Within HSE06@PBE, 2H-silver gallium oxide is found to have a computed E$_g$ of 1.76 eV. When AgGaO2 (β, cristobalite type) is measured, the band gap is 2.18 eV.

ferroelectric lithium niobate (+1.2% [0001] uniaxial strain) was studied in HSE06@PBE, where its computed E$_g$ equals 5.45 eV. When unstrained LiNbO3 (R3c) is measured, the optical gap is 3.78 eV (single crystal, indirect, non-reduced crystal, optical absorption).